PBEsol ΔSCF on r2SCAN+rVV10 geometries run on bare RuAl (110) substrate, surface Ru atom (bonded to 6 Al and 4 Ru, and to C and O of the adsorbate; 0.2 Å above the adsorbate-free surface's top heavy atom) beside intact adsorbed CO2, adsorbed at an areal density of 1.00/nm² (remark: its lab check passed, but had no case like this) finished: Ru 3d5/2 chemical shift referenced to the substrate's own Ru 3d5/2 line = 0.41 eV